First-principles data

Co₂CuAl₄ [C2/m, no. 12] by PBEsol -> net moment 0.1 μB per atom
Ti2Ni7 [C2/m] by SevenNet-l3i5 (machine-learned potential) -> shear modulus (Hill average) 73.76 GPa, Young's modulus (Hill average) 196.9 GPa, Poisson's ratio (Hill average) 0.334, longitudinal speed of sound in a polycrystal 6.106 km/s, transverse speed of sound in a polycrystal 3.045 km/s, elastic Debye temperature 447.4 K
Mg₂SiSe₄ [P3̄m1, no. 164] by SOGGA -> energy of formation -0.9 eV per atom
TaV3Co4Ge4 [Cc] by HSE06 -> density of states within about 0.4 eV of the Fermi level 0.312 states/eV per atom
RbAlAsH [P63mc] by PBEsol -> shear modulus (Hill average) 23.20 GPa, Young's modulus (Hill average) 57.26 GPa, elastic constant C11 78.21 GPa, elastic constant C12 30.14 GPa, elastic constant C13 16.74 GPa
Zr₂NbB₆ [R3̄m, no. 166] by LDA -> density of states within about 0.2 eV of the Fermi level 0.211 states/eV per atom
Zr2Ti2Fe2As3 [Ima2] by PBEsol -> volume 15 Å³ per atom
FeMnS3 [P21/m] by r2SCAN (remark: doubtful: it includes the strain energy of another functional's geometry) -> energy of formation -0.5 eV per atom
TiMn4Al [F-43m], -3% biaxial strain in the (111) plane by CHGNet 0.3.0 (machine-learned potential) -> volume 12 Å³ per atom
La₂MnCuSi₄ [Amm2, no. 38] by LDA (remark: doubtful: it includes the strain energy of another functional's geometry) -> energy of formation -0.6 eV per atom
Ti₆RhPd [Pm3̄, no. 200], on the lattice of V6RhPd by HSE06 (remark: doubtful: the average over energy may be far from the value at the Fermi level itself, and can even change the other way) -> density of states within about 0.2 eV of the Fermi level 0.866 states/eV per atom
TiSn₃SSe₇ [Pm, no. 6], -2.4% biaxial strain in the (001) plane, other dimensions held by HSE06+D3(BJ) -> calculated band gap 0.0 eV
ZnTl₃AsSe₄ [P1, no. 1], +0.5% biaxial strain in the (001) plane by PBEsol -> energy relative to the unstrained cell 0.201 meV/atom, mean in-plane stress, positive in tension 0.259 GPa
Zn₂SnHfO₆ [R3, no. 146] by vdW-DF -> energy of formation -2.2 eV per atom
Ti₆CoAu [I4/mmm, no. 139] by PBEsol -> elastic constant C33 166.1 GPa, elastic constant C44 79.31 GPa, Poisson's ratio (Hill average) 0.326, longitudinal speed of sound in a polycrystal 5.447 km/s, transverse speed of sound in a polycrystal 2.766 km/s, elastic Debye temperature 370.4 K
NbWNi₂Rh₂ [Imm2, no. 44] by PBEsol -> volume 14 Å³ per atom
In₃Ga₄PAs₆ [R3m, no. 160] by HSE06 (remark: doubtful: it includes the strain energy of another functional's geometry) -> energy of formation -0.4 eV per atom
Hg₃Zn₃S₂Se₄ [Cm, no. 8] by Stillinger-Weber (force field) (remark: without LO-TO splitting) -> top optical phonon 402 cm⁻¹
SbTeSe₄ [C2, no. 5] by PET-MAD-S 1.6 (machine-learned potential) (remark: doubtful: it includes the strain energy of another functional's geometry) -> energy of formation -0.1 eV per atom
BaHSeI [P63mc] by HSE06 -> calculated band gap 4.4 eV
SrCaZn₂Cl₈ [I4̄, no. 82] by HSE06 -> onset of strong absorption (10 per μm) 6.475 eV, reflectance at 589 nm 7.915 %, refractive index at 589 nm 1.783, extinction coefficient at 589 nm 0.000, refractive index at 193 nm 2.290, extinction coefficient at 193 nm 0.114
VCr₂MgB₄ [Pmmm, no. 47] by LDA -> calculated band gap 0.0 eV
TiS [P-6m2], +2.4% biaxial strain in the (11-20) plane, other dimensions held by r2SCAN -> density of states within about 0.2 eV of the Fermi level 0.165 states/eV per atom, mean Fermi velocity 2.333 10⁵ m/s, energy relative to the unstrained cell 18.37 meV/atom, mean in-plane stress, positive in tension 8.227 GPa
Ca₂MnI₆ [P3̄1m, no. 162], at 1 GPa by MVS -> net moment 0.6 μB per atom